Simulation summary

[LDA] YGa₃ (Pm3̄m), neutral Y interstitial (Yᵢ), Y-rich case, periodic cell with 32 atoms (remark: doubtful: it includes the strain energy of another functional's geometry): formation energy = -0.84 eV
[r2SCAN] Pt₃B (P222₁), neutral missing Pt atom (VPt) (site 2 of 3), Pt-rich case, periodic cell with 32 atoms: formation energy = 1.16 eV